{"formula": "ordered Hf0.5Zr0.5O2", "sg": "P-1", "case": "Cd atom occupying a Hf lattice site, atomically ordered alloy", "xc": "HSE06 hybrid DFT", "remark": "this charge state isn't settled", "dNN(Cd–O) at q = +2 [Å]": 2.13, "Cd off-site displacement, q = +2 [Å]": 0.24, "dNN(Cd–O) at q = +1 [Å]": 2.21, "Cd off-site displacement, q = +1 [Å]": 0.30, "dNN(Cd–O) at q = 0 [Å]": 2.14, "Cd off-site displacement, q = 0 [Å]": 0.13}